Computed values

Task: estimate the r2SCAN+rVV10 with HSE06 band edges result for P$_\text{S}$ in barium sulfide (BaS$_{3}$) (space group P-42$_{1}$m) (site 2c at 0 0.5 0.21).
Answer: number of unpaired electrons per defect of charge +1 0.00, number of unpaired electrons per defect of charge 0 1 and number of unpaired electrons per defect of charge -1 0.00

Q: What does r2SCAN with HSE06 band edges give for interstitial Y in YSc3O6 (space group Ia-3)?
A: The number of unpaired electrons per defect of charge +3 is 0.00, the number of unpaired electrons per defect of charge +2 is 1, the number of unpaired electrons per defect of charge +1 is 2, the number of unpaired electrons per defect of charge 0 is 1 and the number of unpaired electrons per defect of charge -1 is 0.00.

Task: estimate the r2SCAN with HSE06 band edges result for Ti$_\text{Mg}$ in magnesium oxide (MgO).
Answer: number of unpaired electrons per defect of charge +2 0.00, number of unpaired electrons per defect of charge +1 1 and number of unpaired electrons per defect of charge 0 2

Q: What does r2SCAN with HSE06 band edges give for P$_\text{Ga}$ in gallium aluminum phosphide (Ga$_{3}$AlP$_{4}$) (space group I-42m) (site 2a at 0 0 0)?
A: The number of unpaired electrons per defect of charge +2 is 0.00, the number of unpaired electrons per defect of charge +1 is 1, the number of unpaired electrons per defect of charge 0 is 0.00 and the number of unpaired electrons per defect of charge -1 is 1.